Computed values

HgSe$_{3}$Zn$_{2}$ [Cc], Bi substituting for Hg, site fraction 1/6 | r2SCAN meta-GGA (remark: doubtful) | energy of substitution: 1.5 eV
O$_{8}$Sn$_{7}$Zn [Amm2], Pb substituting for Sn (site 2 of 5), site fraction 1/14 | rVV10 | energy of substitution: 0.4 eV
CInZr$_{2}$ [R$\bar{3}$m], Sn substituting for In, site fraction 1/7 | PET-MAD-S 1.6 (machine-learned potential) | energy of substitution: -0.2 eV
ordered Mg$_{0.5}$Cd$_{0.5}$S$_{0.75}$Se$_{0.25}$ [P3m1], In substituting for Cd (next to 1 S and 3 Se), site fraction 1/8 | r2SCAN meta-GGA | energy of substitution: 1.2 eV
MnMoV$_{2}$ [P4/mmm], Re substituting for Mn, site fraction 1/8 | DFT (PBEsol) | energy of substitution: -0.3 eV
CoCuAl [F-43m], Pt substituting for Cu, 1 in 8 | DFT-LDA (remark: doubtful: it includes the strain energy of another functional's geometry) | energy of substitution: -1.0 eV
B20 CoSi, W substituting for Co, site fraction 1/16 | HSE06 hybrid DFT (remark: doubtful: it includes the strain energy of another functional's geometry) | energy of substitution: 2.0 eV
Nb3In [Pm-3n], Mn substituting for Nb, 1 in 24 | r²SCAN+rVV10 | energy of substitution: 0.0 eV
Sb$_{5}$Sr$_{8}$Te [I$\bar{4}$], Bi substituting for Sb (site 1 of 2), site fraction 1/10 | DFT (PBEsol) | energy of substitution: 0.3 eV
MnRuVZn [F$\bar{4}$3m], Ni substituting for Ru, site fraction 1/8 | r2SCAN meta-GGA (remark: doubtful) | energy of substitution: 0.4 eV
Cs$_{2}$H$_{2}$Pd [Pnnm], Pt substituting for Pd, site fraction 1/6 | DFT-LDA (remark: doubtful: it includes the strain energy of another functional's geometry) | energy of substitution: -0.3 eV
Rb2ZrBr6 [I4/m], K substituting for Rb, 1 in 8 | DFT (PBEsol) | energy of substitution: 0.2 eV
GeO$_{8}$Zr$_{3}$ [I$\bar{4}$2m], Pt substituting for Zr (4-fold site), site fraction 1/12 | HSE06 hybrid DFT | energy of substitution: 10.6 eV
ordered GaTe$_{0.25}$Se$_{0.625}$S$_{0.125}$ [P1], As substituting for Te (site 2 of 2), site fraction 1/4 | PET-OMat-S (machine-learned potential) (remark: doubtful: it includes the strain energy of another functional's geometry) | energy of substitution: 0.7 eV
6H-CSi, Te substituting for Si (site 1 of 3), site fraction 1/24 | DFT-LDA (remark: doubtful: it includes the strain energy of another functional's geometry) | energy of substitution: 7.2 eV
C$_{4}$MoNTi$_{4}$ [R$\bar{3}$m], S substituting for N, site fraction 1/4 | BLYP (remark: doubtful: it includes the strain energy of another functional's geometry) | energy of substitution: 2.3 eV
O$_{8}$Sr$_{2}$Ti$_{3}$ [C2/m], Ta substituting for Ti (site 2 of 2), site fraction 1/6 | PET-OMat-S+D3(BJ) (machine-learned potential) | energy of substitution: 0.8 eV
Al$_{2}$BInP$_{4}$ [Pm], Sn substituting for P (site 4 of 4), site fraction 1/16 | SevenNet-0 (machine-learned potential) | energy of substitution: 0.7 eV
ordered AgAlS$_{0.5}$Te$_{1.5}$ [C2], Sb substituting for S, site fraction 1/6 | HSE06 hybrid DFT | energy of substitution: 2.3 eV
Ag$_{7}$Au$_{3}$Zn [P3], Cu substituting for Au, site fraction 1/9 | PET-OMAD-S (machine-learned potential) | energy of substitution: 0.4 eV
NbS [P$\bar{3}$m1], vanadium substituting for Nb, site fraction 1/18 | r2SCAN meta-GGA | energy of substitution: 0.3 eV
RhTa$_{2}$V [P4$_{2}$/mmc], Ti substituting for Ta, site fraction 1/16 | DFT (PBEsol) | energy of substitution: -0.4 eV
Nb$_{5}$Si$_{3}$ [Fmmm], Cr substituting for Si (9-fold site), site fraction 1/12 | rMS-RPBEl (remark: doubtful: it includes the strain energy of another functional's geometry) | energy of substitution: 3.4 eV
La2SiO5 [P21/c], B substituting for Si, 1 in 4 | AM05 (remark: doubtful: it includes the strain energy of another functional's geometry) | energy of substitution: 3.7 eV
Lu$_{2}$O$_{5}$Si [P2$_{1}$/c], Ga substituting for Si, site fraction 1/4 | HSE06 hybrid DFT | energy of substitution: 5.8 eV
Fe$_{2}$Si [P$\bar{3}$m1], Cu substituting for Fe (next to 3 Fe and 5 Si), site fraction 1/24 | PET-OMat-S (machine-learned potential) | energy of substitution: 1.0 eV
B$_{4}$Nb$_{3}$ [C2/m], Zr substituting for Nb (7-fold site), site fraction 1/15 | r2SCAN meta-GGA | energy of substitution: 0.0 eV
Mo$_{5}$Ta$_{4}$ [I4/mmm], Zr substituting for Ta, site fraction 1/12 | PET-MAD-S 1.6 (machine-learned potential) | energy of substitution: 0.4 eV
Al$_{5}$SnSr$_{5}$ [P$\bar{6}$m2], Pb substituting for Al (3-fold site), site fraction 1/20 | rev-vdW-DF2 (remark: doubtful: it includes the strain energy of another functional's geometry) | energy of substitution: -0.2 eV
Ba$_{3}$Cu$_{2}$Mg$_{2}$Sb$_{4}$ [P$\bar{3}$m1], P substituting for Sb (4-fold site), site fraction 1/16 | r2SCAN meta-GGA | energy of substitution: -0.3 eV
MnPt$_{2}$Ta [P4/mmm], Nb substituting for Ta, site fraction 1/8 | MACE-MPA-0 (machine-learned potential) | energy of substitution: 0.3 eV
La5Ni5Cu2 [C2/m], Ca substituting for La (11-fold site), 1 in 15 | PET-MAD-S 1.6 (machine-learned potential) | energy of substitution: 0.5 eV